DFT results

tetragonal Ta$_4$CoP (No. 124), neutral cobalt vacancy, 24-atom cell, from the pure elements / BEEF-vdW (remark: doubtful: it includes the strain energy of another functional's geometry) / energy of formation 2.94 eV
MgRuGa, (100) film, about 10 Å thick (on the ordered crystal's own axes), with In for the outermost Ga / DFT-HSE06 / work function Φ 4.11 eV
hexagonal Co$_2$AgAl (No. 187) / DFT-HSE06 / magnetization M 0.92 μB per atom
hexagonal Na$_3$LiC$_2$O$_6$ (No. 187) / evGW0@PBEsol / calculated band gap E$_g$ 6.21 eV